DFT results

ωB97X-D3(BJ) run on gas-phase adduct of PtF6 with N2H4 preceding protonolysis to Pt(NH2NH)F5 and HF, triplet finished: r(Pt–F) of the scissile bond = 1.97 Å, MBO of the Pt–F bond that breaks in the reaction = 0.56, r(H–N) of the scissile bond = 1.05 Å, MBO of the H–N bond that breaks in the reaction = 0.84, d(Pt–N) for the bond formed by the reaction = 3.66 Å, Mayer bond order of the new Pt–N bond made by the reaction = 0.00